Task: estimate the r2SCAN meta-GGA result for NiCu<sub>2</sub>Al<sub>2</sub> intermetallic [#15].
Answer: plasma frequency 5.96 eV, rms Fermi velocity 7.04 ×10⁵ m/s, resistivity times mean free path 10.4 ×10⁻¹⁶ Ω m², lowest plasma frequency 5.19 eV, highest plasma frequency 7.01 eV and resistivity times mean free path along best axis 8.28 ×10⁻¹⁶ Ω m²

Task: estimate the r2SCAN meta-GGA result for Pt<sub>2</sub>Zn intermetallic [#139].
Answer: plasma frequency 7.59 eV, rms Fermi velocity 9.27 ×10⁵ m/s, resistivity times mean free path 7.99 ×10⁻¹⁶ Ω m², lowest plasma frequency 6.33 eV, highest plasma frequency 8.14 eV and resistivity times mean free path along best axis 6.84 ×10⁻¹⁶ Ω m²